Ti6SnBi2 intermetallic [P-62m], 119Sn Mössbauer effect by r2SCAN => isomer shift at Sn nuclei (CaSnO3 or SnO2 standard) 1.72 mm/s, quadrupole splitting (QS) at the Sn site 0.77 mm/s, main component V_zz of the EFG tensor at Sn -9.31 ×10²¹ V/m², η of the EFG at Sn 0.00
SnIrS [P21/c], 119Sn Mössbauer spectrum by r2SCAN => isomer shift at Sn nuclei (CaSnO3 or SnO2 standard) 1.99 mm/s, quadrupole splitting (QS) at the Sn site 2.73 mm/s, main component V_zz of the EFG tensor at Sn -32.7 ×10²¹ V/m², η of the EFG at Sn 0.20
Ba2Ir2Sn intermetallic [C2/c], 119Sn Mössbauer effect by r2SCAN => isomer shift at Sn nuclei (CaSnO3 or SnO2 standard) 1.79 mm/s, quadrupole splitting (QS) at the Sn site 0.95 mm/s, main component V_zz of the EFG tensor at Sn -11.4 ×10²¹ V/m², η of the EFG at Sn 0.07
FeSn2(CN)6 [P-3], 119Sn Mössbauer effect by r2SCAN+rVV10 => isomer shift at Sn nuclei (CaSnO3 or SnO2 standard) 3.43 mm/s, quadrupole splitting (QS) at the Sn site 1.99 mm/s, main component V_zz of the EFG tensor at Sn -24.0 ×10²¹ V/m², η of the EFG at Sn 0.00
PtAgSn2 intermetallic [P-3m1], 119Sn Mössbauer effect by r2SCAN => isomer shift at Sn nuclei (CaSnO3 or SnO2 standard) 2.03 mm/s, quadrupole splitting (QS) at the Sn site -0.42 mm/s, main component V_zz of the EFG tensor at Sn 5.01 ×10²¹ V/m², η of the EFG at Sn 0.00
BiIn4SnS8 [R3m], 119Sn Mössbauer spectrum by r2SCAN+rVV10 => isomer shift at Sn nuclei (CaSnO3 or SnO2 standard) 3.71 mm/s, quadrupole splitting (QS) at the Sn site 0.29 mm/s, main component V_zz of the EFG tensor at Sn -3.49 ×10²¹ V/m², η of the EFG at Sn 0.00
ScRu2Sn intermetallic [P4/mmm], 119Sn Mössbauer effect by r2SCAN => isomer shift at Sn nuclei (CaSnO3 or SnO2 standard) 1.24 mm/s, quadrupole splitting (QS) at the Sn site -0.82 mm/s, main component V_zz of the EFG tensor at Sn 9.86 ×10²¹ V/m², η of the EFG at Sn 0.00
Ag3AlSn [P21/m], 119Sn Mössbauer spectrum by r2SCAN => isomer shift at Sn nuclei (CaSnO3 or SnO2 standard) 2.20 mm/s, quadrupole splitting (QS) at the Sn site 0.72 mm/s, main component V_zz of the EFG tensor at Sn -8.04 ×10²¹ V/m², η of the EFG at Sn 0.73
Ba2Pd4GaSn intermetallic [P-3m1], 119Sn Mössbauer effect by r2SCAN => isomer shift at Sn nuclei (CaSnO3 or SnO2 standard) 1.64 mm/s, quadrupole splitting (QS) at the Sn site -1.26 mm/s, main component V_zz of the EFG tensor at Sn 15.2 ×10²¹ V/m², η of the EFG at Sn 0.00
Y3IrPdAl2Sn2 [Amm2], 119Sn Mössbauer effect by r2SCAN => isomer shift at Sn nuclei (CaSnO3 or SnO2 standard) 1.80 mm/s, quadrupole splitting (QS) at the Sn site 1.18 mm/s, main component V_zz of the EFG tensor at Sn -13.9 ×10²¹ V/m², η of the EFG at Sn 0.37
La4FeSn intermetallic [Immm], 119Sn Mössbauer effect by r2SCAN => isomer shift at Sn nuclei (CaSnO3 or SnO2 standard) 1.81 mm/s, quadrupole splitting (QS) at the Sn site 0.45 mm/s, main component V_zz of the EFG tensor at Sn -5.12 ×10²¹ V/m², η of the EFG at Sn 0.55
rubidium manganese tin sulfide (Rb2MnSnS4) [I-4], 119Sn Mössbauer effect by r2SCAN+rVV10 => isomer shift at Sn nuclei (CaSnO3 or SnO2 standard) 1.34 mm/s, quadrupole splitting (QS) at the Sn site -0.50 mm/s, main component V_zz of the EFG tensor at Sn 6.08 ×10²¹ V/m², η of the EFG at Sn 0.00
DyAuSn [P63mc], 119Sn Mössbauer spectrum by r2SCAN => isomer shift at Sn nuclei (CaSnO3 or SnO2 standard) 1.68 mm/s, quadrupole splitting (QS) at the Sn site -0.72 mm/s, main component V_zz of the EFG tensor at Sn 8.67 ×10²¹ V/m², η of the EFG at Sn 0.00
Rh5Sn [C2/m], 119Sn Mössbauer spectrum by r2SCAN => isomer shift at Sn nuclei (CaSnO3 or SnO2 standard) 1.24 mm/s, quadrupole splitting (QS) at the Sn site 0.22 mm/s, main component V_zz of the EFG tensor at Sn -2.68 ×10²¹ V/m², η of the EFG at Sn 0.26
RbTlSnCl6 [P-31c], 119Sn Mössbauer spectrum by r2SCAN+rVV10 => isomer shift at Sn nuclei (CaSnO3 or SnO2 standard) 0.69 mm/s, quadrupole splitting (QS) at the Sn site -0.03 mm/s, main component V_zz of the EFG tensor at Sn 0.36 ×10²¹ V/m², η of the EFG at Sn 0.00
PdSnAs2 [C2/m], 119Sn Mössbauer spectrum by r2SCAN => isomer shift at Sn nuclei (CaSnO3 or SnO2 standard) 2.55 mm/s, quadrupole splitting (QS) at the Sn site -1.72 mm/s, main component V_zz of the EFG tensor at Sn 20.2 ×10²¹ V/m², η of the EFG at Sn 0.40
Sr5SnS6 [C2/m], 119Sn Mössbauer spectrum by r2SCAN+rVV10 => isomer shift at Sn nuclei (CaSnO3 or SnO2 standard) 4.09 mm/s, quadrupole splitting (QS) at the Sn site 0.00 mm/s, main component V_zz of the EFG tensor at Sn 0.049 ×10²¹ V/m², η of the EFG at Sn 0.62
ScInSn2Cl8 [P-1], 119Sn Mössbauer spectrum by r2SCAN+rVV10 => isomer shift at Sn nuclei (CaSnO3 or SnO2 standard) 3.98 mm/s, quadrupole splitting (QS) at the Sn site 1.19 mm/s, main component V_zz of the EFG tensor at Sn -14.0 ×10²¹ V/m², η of the EFG at Sn 0.38
In10GaSn4 [I4/m], 119Sn Mössbauer spectrum by r2SCAN => isomer shift at Sn nuclei (CaSnO3 or SnO2 standard) 2.30 mm/s, quadrupole splitting (QS) at the Sn site 0.10 mm/s, main component V_zz of the EFG tensor at Sn -1.21 ×10²¹ V/m², η of the EFG at Sn 0.10
LiSnSbCl6 [P312], 119Sn Mössbauer effect by r2SCAN+rVV10 => isomer shift at Sn nuclei (CaSnO3 or SnO2 standard) 4.35 mm/s, quadrupole splitting (QS) at the Sn site -0.01 mm/s, main component V_zz of the EFG tensor at Sn 0.081 ×10²¹ V/m², η of the EFG at Sn 0.00
Ruddlesden-Popper Ba2SnO4 [I4/mmm], 119Sn Mössbauer spectrum by r2SCAN => isomer shift at Sn nuclei (CaSnO3 or SnO2 standard) 0.20 mm/s, quadrupole splitting (QS) at the Sn site 0.81 mm/s, main component V_zz of the EFG tensor at Sn -9.76 ×10²¹ V/m², η of the EFG at Sn 0.00
LaAgSn intermetallic [P-6m2], 119Sn Mössbauer effect by r2SCAN => isomer shift at Sn nuclei (CaSnO3 or SnO2 standard) 1.82 mm/s, quadrupole splitting (QS) at the Sn site -0.63 mm/s, main component V_zz of the EFG tensor at Sn 7.66 ×10²¹ V/m², η of the EFG at Sn 0.00
BaIn2SnBi2 intermetallic [Pmc2_1], 119Sn Mössbauer effect by r2SCAN+rVV10 => isomer shift at Sn nuclei (CaSnO3 or SnO2 standard) 2.68 mm/s, quadrupole splitting (QS) at the Sn site 0.79 mm/s, main component V_zz of the EFG tensor at Sn -9.27 ×10²¹ V/m², η of the EFG at Sn 0.45
silver tin telluride (Ag3SnTe2) [C2/m], 119Sn Mössbauer effect by r2SCAN+rVV10 => isomer shift at Sn nuclei (CaSnO3 or SnO2 standard) 2.80 mm/s, quadrupole splitting (QS) at the Sn site 2.91 mm/s, main component V_zz of the EFG tensor at Sn -35.0 ×10²¹ V/m², η of the EFG at Sn 0.15